Simulation summary

Compound & Case & Functional & Remark & s-orbital spin population in the atom's PAW sphere [electrons] & p-projected spin density integrated over the atomic PAW sphere [electrons] & d-orbital spin population in the atom's PAW sphere [electrons] \\
\hline
a-InGaZnO₄ obtained at a quenching rate of 3 K ps⁻¹ & In atom (neighbours O at 2.05, 2.09, 2.14, 2.15 and 2.28 Å; nearest metal Zn at 2.83 Å; 4.32 Å from the defect) at an O vacancy (charge +1; the missing O was bonded to 1 In, 1 Ga and 1 Zn; nearest metals In at 2.0 Å, Zn at 2.0 Å, Ga at 2.6 Å, Ga at 3.2 Å and In at 3.8 Å) & HSE06 on r2SCAN geometries & a learned potential made the glass; it may ionize in a larger cell; this form is never the stable one in HSE06 & 0.004 & 0.001 & 0.000 \\